r2SCAN gives TaC [Fm-3m, no. 225] (pure shear stress on the (110) plane in the [1-10] direction) (remark: past the first instability in r2SCAN) a separation of the tantalum–carbon neighbours most extended by the load when sheared to 10.5% strain of 2.371 Å, a separation of the tantalum–carbon neighbours most extended by the load when sheared to 14% strain of 2.428 Å, a separation of the tantalum–carbon neighbours most extended by the load when sheared to 17.5% strain of 2.489 Å, a separation of the tantalum–carbon neighbours most extended by the load when sheared to 19.8% strain of 2.529 Å, a separation of the tantalum–carbon neighbours most extended by the load when sheared to 21% strain of 2.552 Å and a separation of the tantalum–carbon neighbours most extended by the load when sheared to 22.8% strain of 2.585 Å.